DFT results

At the a thermal average over PBEsol's bands (fitted to HSE06's, with spin-orbit coupling) level, Al3AgP2Te2 [P-4m2, #115] shows a hole conductivity effective mass (HSE06 bands) of 0.659 m_0.